r2SCAN predicts that tetragonal CuSbOS (P4/nmm, No. 129) has an electron band mass of 0.31 m0.
HSE06 gives SrCI (C2/m) a calculated min. direct gap of 3.92 eV, a bandgap calculated with spin–orbit coupling (SOC) of 3.47 eV and a calculated lowest direct bandgap including spin-orbit interaction of 3.67 eV.
r²SCAN+rVV10 gives monoclinic C₆H₂Br₂ClF (P2₁/c, No. 14) an electron effective mass m_e* along the b direction of 3.1 m0, an electron m* at 7° relative to the a axis of 4.0 m0 and an electron effective mass at 7° from the normal to the ab plane of 5.4 m0.
r²SCAN+rVV10 gives monoclinic Cs₄NpBr₇ (cesium neptunium bromide) (C2/m, No. 12) a saturation magnetization of 0.089 T.
r2SCAN predicts that orthorhombic Zr-Nb-Mo compound ZrNb₂Mo₂ (Cmcm, No. 63) has an elastic tensor component C11 of 283 GPa, an elastic tensor component C12 of 128 GPa, an elastic tensor component C13 of 117 GPa, an elastic tensor component C22 of 257 GPa, an elastic tensor component C23 of 160 GPa and an elastic tensor component C33 of 218 GPa.
r²SCAN+rVV10 gives rhombohedral LiTlCa₂Cl₆ (lithium thallium calcium chloride) (R3, No. 146) a conduction-band effective mass parallel to the ab plane of 1.3 m0 and an electron effective mass along [001] of 0.83 m0.
HSE06 predicts that triclinic MnP₂O₇ (P1̄, No. 2) has a calculated bandgap energy of 3.14 eV.
r²SCAN+rVV10 gives orthorhombic Y₃GaS (yttrium gallium sulfide) (Cmcm, No. 63) an EFG V_zz (Ga) of 3.45 ×10²¹ V/m², a (V_xx − V_yy)/V_zz at the Ga site of 0.23, an absolute value of the nuclear quadrupole coupling constant of gallium of 14.3 MHz, a maximum gallium nuclear quadrupole resonance (NQR) frequency of 7.20 MHz, an EFG V_zz (S) of -1.78 ×10²¹ V/m² and a (V_xx − V_yy)/V_zz at the S site of 0.65.
r²SCAN+U gives orthorhombic MnPuO₄ (manganese plutonium oxide) (Cmmm, No. 65) a calculated band gap of the insulating spin channel of 2.84 eV.
r²SCAN+rVV10 gives Rb4GeWSe6 (P1) a number of 4p electrons per rubidium atom in filled states of 6.0, a rubidium 4p band centre (filled states only, valence band top at zero) of -11.22 eV, a number of 4s electrons per germanium atom in filled states of 1.5, a germanium 4s band centre (filled states only, valence band top at zero) of -8.27 eV, a number of 4p electrons per germanium atom in filled states of 2.2 and a number of 5d electrons per tungsten atom in filled states of 4.8.
r2SCAN predicts that orthorhombic V-Mn-Fe compound V₆MnFe₅ (Immm, No. 71) has a net magnetization of 0.35 μB per atom.
r2SCAN predicts that orthorhombic Y-Co compound Y₄Co (Fdd2, No. 43) has a ρλ along the worst axis of 45.0 ×10⁻¹⁶ Ω m² and a charge-current spin polarization P_j of 25 %.
r2SCAN predicts that cubic MgNiRuSi (magnesium nickel ruthenium silicide) (F4̄3m, No. 216) has a DOS at the Fermi level of 0.41 per eV per atom.
r²SCAN+rVV10 gives triclinic Al₂Si₂O₉H₄ (P1, No. 1) an effective mass of holes in the [110] direction of 3.3 m0 and an effective mass of holes in the [11̄0] direction of 4.4 m0.
r2SCAN predicts that the 99Ru Mössbauer spectrum of MgRuGa (Pmmm) has a Ru IS vs. Ru metal of -0.34 mm/s, a signed quadrupole coupling constant (QCC) of Ru of 0.80 mm/s, an EFG V_zz (Ru) of 10.3 ×10²¹ V/m² and a (V_xx − V_yy)/V_zz at the Ru site of 0.80.
r2SCAN predicts that orthorhombic BaNb₈O₁₄ (barium niobium oxide) (Pbam, No. 55) has an average net Bader charge per Ba atom of 1.63 e, an average net Bader charge per Nb atom of 2.01 e and an average net Bader charge per O atom of -1.26 e.
r²SCAN+U shifted to the HSE06 gap predicts that trigonal CoSO₄ (P3₁21, No. 152) has a direct optical absorption onset E_onset at 1 μm⁻¹ of 5.20 eV, a calculated offset of the absorption onset above the band gap of 0.03 eV, a direct optical absorption onset E_onset at 10 μm⁻¹ of 6.21 eV, an α_direct at λ = 589 nm of 0.00 per μm and an ideal PCE at 0.5 μm absorber thickness (direct transitions only) of 0.0 %.
r2SCAN predicts that Y2Ru3Al (P63/mmc) has a reflectance at 450 nm of 58 %, a reflectance at 550 nm of 58 %, a reflectance at 633 nm of 58 % and a reflectance at 650 nm of 59 %.
r2SCAN predicts that hexagonal V₄AsPN₂ (P6̄m2, No. 187) has an E_form of -0.93 eV/atom.
r²SCAN+rVV10 gives rhombohedral La₂SnTe (lanthanum tin telluride) (R3̄m, No. 166) a volume per atom of 35.0 Å3/atom.
r2SCAN gives monoclinic Sr-Ir-Zn compound Sr₃IrZn₃ (C2/m, No. 12) an E_form of -0.29 eV/atom.
r²SCAN+rVV10 predicts that AuAsSe (Cm) has a D(E_F) with spin-orbit interaction of 0.16 per eV per atom.
r2SCAN predicts that Ba2Au4AlSi3 (P-4m2) has a ρλ along the worst axis of 21.6 ×10⁻¹⁶ Ω m².
r2SCAN gives tetragonal Ca-Pd-Ag compound CaPd₄Ag₈ (I4/mmm, No. 139) an imaginary part of the dielectric constant due to interband transitions at 0.5 eV of 70, an imaginary part of the dielectric constant due to interband transitions at 0.75 eV of 50, an imaginary part of the dielectric constant due to interband transitions at 1 eV of 29, an imaginary part of the dielectric constant due to interband transitions at 1.25 eV of 16, an imaginary part of the dielectric constant due to interband transitions at 1.5 eV of 11 and an imaginary part of the dielectric constant due to interband transitions at 2 eV of 11.
r2SCAN gives orthorhombic V-W-Rh-Pt compound VWRhPt (Pmmm, No. 47) an imaginary part of the dielectric constant due to interband transitions at 3 eV of 23 and an imaginary part of the dielectric constant due to interband transitions at 5 eV of 11.
r2SCAN predicts that BaPdF6 (R-3) (remark: elastically unstable) has an elastic tensor component C15 of 11.3 GPa.
r²SCAN+rVV10 gives monoclinic Tl₃Sc₂CrTe₆ (thallium scandium chromium telluride) (C2/m, No. 12) an EFG V_zz (Sc) of -0.17 ×10²¹ V/m², a (V_xx − V_yy)/V_zz at the Sc site of 0.02, an absolute value of the nuclear quadrupole coupling constant of scandium of 0.911 MHz, a maximum scandium nuclear quadrupole resonance (NQR) frequency of 0.195 MHz, an EFG V_zz (Cr) of -0.47 ×10²¹ V/m² and a (V_xx − V_yy)/V_zz at the Cr site of 0.61.
HSE06 gives Co2Sn3S3 (R-3) a calculated bandgap energy of 0.98 eV.
r²SCAN+U predicts that trigonal Ba₃FeSn₂O₉ (barium iron tin oxide) (P3̄m1, No. 164) has an average QTAIM atomic volume of Ba of 21.1 Å3, an average QTAIM atomic volume of Fe of 7.2 Å3, an average QTAIM atomic volume of Sn of 9.6 Å3 and an average QTAIM atomic volume of O of 12.7 Å3.
r2SCAN predicts that tetragonal KFe₂As₂ (potassium iron arsenide) (I4/mmm, No. 139) has an EFG V_zz (K) of -0.99 ×10²¹ V/m², a (V_xx − V_yy)/V_zz at the K site of 0.04, an absolute value of the nuclear quadrupole coupling constant of potassium of 1.44 MHz, a maximum potassium nuclear quadrupole resonance (NQR) frequency of 0.722 MHz, an EFG V_zz (Fe) of 5.88 ×10²¹ V/m² and a (V_xx − V_yy)/V_zz at the Fe site of 0.03.
r2SCAN predicts that monoclinic K₂OHBr (P2₁/m, No. 11) has an EFG V_zz (O) of 14.2 ×10²¹ V/m², a (V_xx − V_yy)/V_zz at the O site of 0.04, an absolute value of the nuclear quadrupole coupling constant of oxygen of 8.78 MHz, a maximum oxygen nuclear quadrupole resonance (NQR) frequency of 2.63 MHz, an EFG V_zz (H) of 4.58 ×10²¹ V/m² and a (V_xx − V_yy)/V_zz at the H site of 0.00.
r2SCAN predicts that LaMgNi2 (P63/mmc) has a Re(ε) at 633 nm of -3.3 and an imaginary part of the dielectric function at 633 nm of 21.